DFT results

1. VMoNi14 (Imm2): N12 D(E) averaged from about 0.4 eV below to about 0.4 eV above EF 1.465 states/eV per atom
2. KNaPH (P3m1), (11-20) surface, 14.9 Å film: HISS (remark: doubtful: it includes the strain energy of another functional's geometry) surface energy γ 0.28 J m⁻²
3. AcLa2O4Br (P4/mmm): SevenNet-l3i5 (machine-learned potential) mean atomic volume 21.2 Å³/atom
4. RbMgMnCl6 (C2): GGA-PBEsol (remark: doubtful) hole conductivity effective mass (directional harmonic mean) 9.287 m_0